At the HSE06 + SOC level, hole-type charge carriers in C$_{7}$H$_{9}$N$_{2}$NaO$_{6}$ (#2) shows a thermoelectric power (TEP) at 900 K with doping of 1e+18 per cubic centimetre of 757 μV K⁻¹, a thermoelectric power (TEP) at 900 K with doping of 1e+19 per cubic centimetre of 559 μV K⁻¹, a thermoelectric power (TEP) at 900 K with doping of 1e+20 per cubic centimetre of 359 μV K⁻¹ and a thermoelectric power (TEP) at 900 K with doping of 1e+21 per cubic centimetre of 152 μV K⁻¹.
At the r2SCAN+rVV10 level, GaAsSeS3 (P1) shows a F$_{vib}$ including zero-point energy at 50 K of 38 meV atom⁻¹, a F$_{vib}$ including zero-point energy at 100 K of 34 meV atom⁻¹, a F$_{vib}$ including zero-point energy at 200 K of 17 meV atom⁻¹, a F$_{vib}$ including zero-point energy at 298 K of -11 meV atom⁻¹, a F$_{vib}$ including zero-point energy at 600 K of -138 meV atom⁻¹ and a F$_{vib}$ including zero-point energy at 1000 K of -364 meV atom⁻¹.
At the HSE06 + SOC level, holes in LaAsO3 (P21/m) shows a thermoelectric power (TEP) at 600 K with doping of 1e+18 per cubic centimetre of 731 μV K⁻¹, a thermoelectric power (TEP) at 600 K with doping of 1e+19 per cubic centimetre of 533 μV K⁻¹, a thermoelectric power (TEP) at 600 K with doping of 1e+20 per cubic centimetre of 337 μV K⁻¹ and a thermoelectric power (TEP) at 600 K with doping of 1e+21 per cubic centimetre of 151 μV K⁻¹.
According to r2SCAN, K$_{2}$CdAu$_{4}$S$_{4}$ (#72) has a dω/dP of the highest-frequency phonon of 5.5 cm-1/GPa, a mode gamma of the highest-energy phonon of 0.49, a min. Grüneisen γ (modes ≥ 50 cm-1) of -0.3 and a B of 31 GPa.
According to r2SCAN, Na2Tl2B10O17 (C2/c) has a mean phonon frequency ⟨ω⟩ for Na atoms of 179 cm⁻¹, a mean phonon frequency ⟨ω⟩ for Tl atoms of 39 cm⁻¹, a mean phonon frequency ⟨ω⟩ for B atoms of 899 cm⁻¹ and a mean phonon frequency ⟨ω⟩ for O atoms of 571 cm⁻¹.
According to r2SCAN + SOC, hole-type charge carriers in Ag$_{2}$CuAsS$_{4}$ (#82) (remark: The undoped crystal's own electrons and holes change the coefficient by 10 μV/K or more up to 10¹⁸ per cm³ at 600 K and up to 10¹⁹ at 900 K, and the second set's often at heavier doping and lower temperature too. Those values, of which some even have their sign reversed, hang on the gap, and on giving electrons and holes the same relaxation time. r2SCAN usually makes a gap too narrow. HSE06 gives these bands a gap of 1.34 eV) has a thermoelectric power (TEP) at 900 K with doping of 1e+18 per cubic centimetre of -130 μV K⁻¹, a thermoelectric power (TEP) at 900 K with doping of 1e+19 per cubic centimetre of 307 μV K⁻¹, a thermoelectric power (TEP) at 900 K with doping of 1e+20 per cubic centimetre of 387 μV K⁻¹ and a thermoelectric power (TEP) at 900 K with doping of 1e+21 per cubic centimetre of 199 μV K⁻¹.
At the r2SCAN level, Na$_{4}$ReO$_{4}$N (#79) shows a calculated min. direct gap of 2.97 eV and a bandgap calculated with spin–orbit coupling (SOC) of 2.92 eV.
At the r2SCAN + SOC level, holes in KSn2(PO4)3 (R-3) (remark: The holes are so heavy that they may hop rather than move in bands, which the calculation assumes) shows a thermoelectric power (TEP) at 600 K with doping of 1e+18 per cubic centimetre of 829 μV K⁻¹, a thermoelectric power (TEP) at 600 K with doping of 1e+19 per cubic centimetre of 631 μV K⁻¹, a thermoelectric power (TEP) at 600 K with doping of 1e+20 per cubic centimetre of 432 μV K⁻¹ and a thermoelectric power (TEP) at 600 K with doping of 1e+21 per cubic centimetre of 233 μV K⁻¹.
At the r2SCAN+U+rVV10 level, (VO)$_{2}$F$_{4}$·3H$_{2}$O (#15) shows a gravimetric heat capacity at constant volume (298 K) of 0.950 J/g·K.
According to r2SCAN, V$_{3}$AsTe$_{3}$ (#176) (remark: without LO-TO splitting) has a highest Γ-point phonon frequency of 284 cm⁻¹.
According to r2SCAN, lanthanum calcium oxyborate (Ca$_{4}$LaO(BO$_{3}$)$_{3}$) (#8) (remark: signs depend on the cell's orientation) has a Pockels tensor component r$_{42}$ of -2.15 pm/V, a Pockels tensor component r$_{33}$ of 1.30 pm/V, a Pockels tensor component r$_{21}$ of -1.21 pm/V, a Pockels tensor component r$_{31}$ of 1.19 pm/V, a Pockels tensor component r$_{53}$ of 1.13 pm/V and a Pockels tensor component r$_{11}$ of 0.74 pm/V.
At the r2SCAN+U level, Bi$_{2}$MnF$_{12}$ (#1) (remark: without LO-TO splitting) shows a highest Γ-point phonon frequency of 691 cm⁻¹.
According to r2SCAN + SOC, hole-type charge carriers in CuP$_{4}$N$_{7}$ (#31) has a thermoelectric power (TEP) at 900 K with doping of 1e+18 per cubic centimetre of 799 μV K⁻¹, a thermoelectric power (TEP) at 900 K with doping of 1e+19 per cubic centimetre of 600 μV K⁻¹, a thermoelectric power (TEP) at 900 K with doping of 1e+20 per cubic centimetre of 402 μV K⁻¹ and a thermoelectric power (TEP) at 900 K with doping of 1e+21 per cubic centimetre of 199 μV K⁻¹.
According to r2SCAN + SOC, GaSiTe3 (P-31m) (remark: The undoped crystal's own electrons and holes change the coefficient by 10 μV/K or more up to 10¹⁸ per cm³ at 300 K, up to 10¹⁹ at 600 K and up to 10²⁰ at 900 K, and the second set's often at heavier doping and lower temperature too. Those values, of which some even have their sign reversed, hang on the gap, and on giving electrons and holes the same relaxation time. r2SCAN usually makes a gap too narrow. HSE06 gives these bands a gap of 0.42 eV) has an intrinsic S$_{aa}$(300 K) of 99 μV K⁻¹, an intrinsic S$_{aa}$(600 K) of -2 μV K⁻¹, an intrinsic S$_{aa}$(900 K) of -61 μV K⁻¹, a thermopower S (undoped, c direction, 300 K) of -391 μV K⁻¹, a thermopower S (undoped, c direction, 600 K) of -238 μV K⁻¹ and a thermopower S (undoped, c direction, 900 K) of -153 μV K⁻¹.
According to r2SCAN, silica (SiO$_{2}$) (#122) has an α$_{V}$/3 at room temperature of 7.7 10⁻⁶/K, an average linear CTE (300–1000 K) of 10.0 10⁻⁶/K, a direction-averaged linear thermal expansivity at room temperature from a full quasi-harmonic calculation of 7.7 10⁻⁶/K, an average Gruneisen parameter at room temperature of 0.33, a thermal pressure slope α$_{V}$·K$_{T}$ at room temperature of 0.54 MPa/K and a zero-point lattice expansion ΔV/V of 1.09 % of volume. Measurements on SiO2 (amorphous) find a linear thermal expansion coefficient of 0.51 10⁻⁶/K (fused quartz tube). Measurements on SiO2 (quartz, P3121) find a Grüneisen parameter of 0.71 (298 K).
According to r2SCAN, C15 HfZn2 (Fd-3m) has an average on-site harmonic force constant for hafnium of 125 N/m and an average on-site harmonic force constant for zinc of 103 N/m.